First-principles data

r2SCAN+rVV10 predicts that a (0001)-oriented surface of CdIn₄Sb₄Se [No. 160] (Sb termination above In, Sb, In, Sb, In and Sb) has an electron work function of 5.68 eV.
r²SCAN predicts that the random-alloy phase of Fe₀.₅W₁.₅B [No. 140] (remark: The cell didn't keep the structure that is given, since the atoms of one kind of site moved 0.16 Å together, so its values are those of a distorted form) has a ΔH_mix of 70.9 meV atom⁻¹, an alloy interaction parameter of 0.567 eV per shared site, a net magnetic spin moment μ_spin of 0.40 μ_B/atom, a mass density of 14.96 g/cm³ and a V/V_Vegard − 1 of 1.9 %.
HSE06 gives a random alloy of Sn0.881Ge0.119O2 [P42/mnm] a calculated band-gap energy (incl. SOC) of 2.84 eV and a calculated bowing parameter b of the energy gap of 1.14 eV.
r²SCAN gives interstitial Ge diffusion in BAs [No. 216] (zinc-blende, q = +2) (remark: In r2SCAN a form with the displaced host atom further from the guest, or the host further rearranged, lies up to 0.7 eV below the lowest compact form) a ΔEm for 3D migration of 1.94 eV.
r²SCAN gives a (1 0 1)-oriented surface of Ag₂CdGeS₄ [No. 121] (a half-occupied layer of Cd termination above S) an outward relaxation of surface Cd atoms relative to the slab center of -1.29 Å.
RPA+ on HSE06's orbitals predicts that interstitial Zr diffusion in ZnSe (q = +2, unpaired electrons: 2) (remark: The search reached its limit of time before it had tried every likely hop, so a lower path is likelier than usual; If the spin changes on the way, to 0 unpaired electrons, the barrier in r2SCAN could be as low as 0.74 eV; If the spin changes on the way, to 0 unpaired electrons, the barrier in HSE06 could be as low as 0.90 eV; this method missed its lab check) has a ΔEm for three-dimensional migration of 1.44 eV.
r²SCAN predicts that an isolated Ge solute atom in NiCu₇ [No. 225] (remark: it replaces Cu) has an E_sol at the solubility limit of 0.70 eV and a solute-induced volume change of 3.0 Å³ per solute atom.
r²SCAN gives a (2 1 0)-oriented surface of FeB-type HfSi [No. 62] (Si termination above Hf) a surface energy σ of 1.58 J/m².
HSE06 gives La on Ca's site in Ca4TiN4 [P-1] (site 2i at 0.26 0.77 0.52) a donor level (+/0) above Ev of 2.29 eV and a donor level (+/0) below Ec of 0.19 eV.
r²SCAN gives the (01-15) surface of Ba2CaSi2O6 [R-3m] (ending in BaO over SiO2) a mean in-plane tensile surface stress of 2.5 N/m.
HSE06 predicts that a (0 0 1)-oriented surface of Ag₂BeSnS₄ [No. 121] (a half-occupied layer of Ag termination above 2 S, from the bulk band edges) has an ionisation energy of 5.19 eV.
r2SCAN+rVV10 predicts that the random-alloy phase of HfSe₀.₅₁₉S₁.₄₈₁ [No. 164] has an average Hf–S bond length of 2.54 Å and an average Hf–Se bond length of 2.67 Å.